Task: estimate the DFT-PBEsol result for ZrSnTaSe₄Te₂ (Cm).
Answer: average bond length from Sn to its 6 closest atoms 2.840 angstrom and average bond length from Zr to its 6 closest atoms 2.745 angstrom

Q: What does DFT-r2SCAN give for Hf₂SnPbO₈ (C2)?
A: The average bond length from Sn to its 6 closest atoms is 2.110 angstrom and the average bond length from Pb to its 6 closest atoms is 2.209 angstrom.

Q: What does DFT-r2SCAN give for Sn5SeTe4 (C2/m)?
A: The average bond length from Sn to its 6 closest atoms is 3.152 angstrom.